First-principles data

Task: estimate the r2SCAN on HSE06 geometries result for a vacant gallium site in GaN (gallium mononitride) (charge -1, spin 1, about Cs symmetry, nucleus: Ga with 4 N at 1.86 to 1.98 Å, 3.85 Å from the atom with the most spin, mean of 2 alike).
Answer: nuclear quadrupole coupling constant (NQCC) of gallium-69 -26.2 MHz and net spin within the atom's Voronoi cell 0.000 electrons